r2SCAN+rVV10 predicts that the reaction Ru(chd)(CO)3 → C9H7O3Ru* + H* (by C-H scission; Ru(chd)(CO)3 = tricarbonyl(1,3-cyclohexadiene)ruthenium) on bare Ru(0001) (1.01 nm² cell) has a d_TS(C–H) of the bond cleaved in the reaction of 1.34 Å and a lower bound on the saddle-point imaginary frequency of 286 1/cm.
r2SCAN+rVV10 gives the reaction AcOH → C2H3O2* + H* (by C-H scission; AcOH = acetic acid) on clean (110) facet of Mo (1.12 nm² periodic slab model) a d_TS(C–H) of the bond cleaved in the reaction of 1.53 Å and a lower bound on the saddle-point imaginary frequency of 1035 1/cm.
r2SCAN+rVV10 gives the reaction SiMe3(NMe2) → C5H14NSi* + H* (by C-H scission; SiMe3(NMe2) = (dimethylamino)trimethylsilane) on clean (110) facet of W (1.13 nm² periodic slab model) a d_TS(C–H) of the bond cleaved in the reaction of 1.39 Å, a lower bound on the saddle-point imaginary frequency of 943 1/cm and a zero-point energy correction to the transition-state energy relative to the separated reactants of -0.12 eV.
r2SCAN+rVV10 gives the reaction SiMe2(nBu)(NMe2) → C8H20NSi* + H* (by C-H scission; SiMe2(nBu)(NMe2) = butyl(dimethylamino)dimethylsilane) on bare Cu(111) (1.48 nm² cell) a d_TS(C–H) of the bond cleaved in the reaction of 1.68 Å, a lower bound on the saddle-point imaginary frequency of 988 1/cm and a zero-point energy correction to the transition-state energy relative to the separated reactants of -0.17 eV.